Calculated properties

At the LDA on PBEsol geometries level, random substitution of molybdenum by copper in cubic Mo (space group No. 229) (c = 3.0/100 per lattice site) shows a g(EF), electronic density of states per atom at the Fermi level of 0.59 states/(eV atom).
At the DFT-r2SCAN level, a free-standing 0.97 nm diameter [100] nanowire of PdSi (space group Pnma) (28 atoms per repeat, as Pd14Si14, 300 K, current along the wire) (remark: not checked against measurements; partly reconstructed from the ideal cut) shows a G_ball of 3.07 G₀, an area-normalized ballistic conductance of 0.321 ×10¹⁵ S/m², a Sharvin conductance per unit area relative to the bulk value of 0.530 and a σ/σ_bulk (same constant τ) of 0.374.
At the rev-vdW-DF2 level, the band of the C-C stretch of CH bonded to two C and Ru (mixed with the skeletal bend at CH bonded to two C and Ru; bend of CH bonded to two C and Ru; the lower in wavenumber of 2 such; one mode per cell) at the reacting site after the step Ru(chd)(CO)3 → Ru(chd)(CO)2* + CO (chd = 1,3-cyclohexadiene) on hydroxylated α-cristobalite SiO2(101) (single silanols, 4.9 OH/nm²) (supercell cross-section 1.6 nm²) (remark: not checked against measurements; the product may have lower forms) shows an infrared band strength per cell for out-of-plane polarisation of 0.9 km/mol.
At the PBEsol ΔSCF on r2SCAN+rVV10 geometries level, an N atom (in C6H18HfN3; bonded to 2 C and Hf; one of 2 alike) of the adsorbed product of the step Hf(NMe2)4 → Hf(NMe2)3* + NMe2* on p(2×1)-O/W(110) (0.5 ML, threefold hollow) (0.88 nm⁻² coverage) (remark: not checked against measurements; the product may have lower forms; the hole is probably overscreened in this small cell) shows a N 1s core-level shift relative to N bonded to 2 C and Hf in gas-phase Hf(NMe2)4 (adsorbate-free surface's work function added) of 0.19 eV.
At the RPBE//r2SCAN+rVV10 level, the etch step *AlCl + HF(g) → *AlCl-F + H (on 1 O) (HF splitting its H-F bond) on chlorinated (0001) surface of α-Al2O3 bearing 5.1 terminal chlorine atoms and 5.1 bridging OH groups per square nanometer (supercell cross-section 1.37 nm²) (remark: not checked against measurements) shows a ΔE_ads prior to reaction (< 0 when bound) of -0.01 eV, an E_rxn (product minus isolated reactants) of 0.21 eV and a reaction energy of the same dissociation, from separated reactants to the lowest product found (bonding may differ from the equation) of -0.10 eV.
According to DD-r2SCAN, a pair made of a calcium-on-gallium substitution and a vacant gallium site in wurtzite GaN (μ_tot(q = +2) = 2 μB, μ_tot(q = +1) = 1 μB) (remark: the same atoms are lower as another defect; the carrier changes its orbital on the way; from an extrapolated curve; such barriers missed their lab check, and real ones can be far lower) has a classical electron-capture energy barrier from the crossing of the configuration-coordinate curves, initial charge +2 of 1.91 eV.
At the r2SCAN on r2SCAN+rVV10 geometries level, the adsorbed product of the step O-Hf(NEtMe)3* + H2O → O-Hf(NEtMe)2(OH)* + HNEtMe (earlier: Hf(NEtMe)4 binds at O-H and loses NEtMe as HNEtMe) on hydroxylated monoclinic ZrO2(-111) surface (4.5 bridging OH/nm²) (0.75 nm⁻² coverage) (remark: the product may have lower forms) shows an adsorbate-induced vacuum level shift relative to the adsorbate-free surface of -0.25 eV.
According to ωB97M-V//ωB97X-D3(BJ), gaseous YCl2(OtBu) (name: (tert-butoxo)dichloroyttrium) has an E(cation//cation) − E(cation//neutral) of -0.78 eV and an energy change of the anion on relaxation from the neutral geometry of -0.14 eV.
According to r2SCAN on r2SCAN+rVV10 geometries, a substrate-free HfO2 film 8 cation layers thick, cut parallel to the (100) plane of the tetragonal P42/nmc crystal (indexed with a = 3.6 Å, b = 3.6 Å, c = 5.2 Å, coverage of 4 H2O per 37 Å² on each surface) (remark: not checked against measurements; it may have no barrier to the lower form; only metastable) has a formation energy relative to monoclinic P21/c bulk and gas-phase H2O at 0 K of -9.4 meV per cation.
At the rev-vdW-DF2 level, a 3-layer stack of α-In2Se3-type Ga2Se3 (fourfold side down) in AbBcA BaAcB AbBcA stacking (site order: bottom to top, uppercase = anion) (remark: not checked against measurements; rough, as the gap is nearly or fully closed; a negative gap means that bands overlap) shows a calculated bandgap of -0.1 eV.
At the r2SCAN+rVV10//rev-vdW-DF2 level, the loss of one H atom from adsorbed CH3CHCHC to the Ir(100) surface, leaving CH3CCHC* and H* (remark: the same calculation in rev-vdW-DF2 missed its lab check) shows an Ea from the adsorbed reactant of 0.59 eV.
At the DD-PBE0 level, interstitial H in amorphous In-W oxide (In:W = 14:1) (Fermi level at the conduction band minimum, against ½H2) (remark: a learned potential made the glass; not checked against measurements; single trapped electrons weren't searched, and may be lower in hybrids) shows a site-to-site variation (standard deviation) of ΔHf for the defect with charge +1 of 0.25 eV and a standard deviation of the formation energy over sites in charge state -1 (only hydride configurations counted for charge -1) of 0.23 eV.
According to r2SCAN+rVV10, Cs adatom on free-standing 1H-WSe2 monolayer with a WSe_6 vacancy, one W removed with all six nearest Se (remark: not checked against measurements; the empty opening is metastable; leaving the opening costs more) has an out-of-plane migration barrier through the layer from the landing site of 1.32 eV.
At the DFT-HSE06 level, O on N's site next to Ti on Al's site in wurtzite AlN (space group P63mc) (charge +1, spin 1/2, about Cs symmetry, nucleus: Al with 4 N at 1.87 to 1.91 Å, 2.98 Å from the atom with the most spin, mean of 2 alike) shows a ²⁷Al CQ of 4.16 MHz, an asymmetry parameter of the electric-field-gradient (EFG) tensor of 0.86 and an integrated spin magnetization in the atom's Voronoi volume of 0.002 electrons.
At the DFT-PBEsol level, an unsupported 1.2-nm-thick nanosheet with (111) faces, made of cubic Ni (space group No. 225) (6-atomic-layer-thick film) (remark: not checked against measurements) shows an excess energy with respect to bulk at 0 K of 0.248 eV per atom and an excess energy normalized by the nominal surface area at 0 K of 2.30 J/m2.
At the DFT-r2SCAN level, a pair made of a magnesium-on-hafnium substitution and hydrogen at an interstitial site in HfZrO4 (hafnium zirconium oxide) (space group No. 7) (μ_tot(q = +1) = 0 μB, μ_tot(q = 0) = 1 μB) (remark: one charge is never the lowest (negative U); one vibration describes it poorly; the host also self-traps holes; from an extrapolated curve; such barriers missed their lab check, and real ones can be far lower) shows a Marcus-theory energy barrier to hole capture, initial charge 0 of 0.47 eV.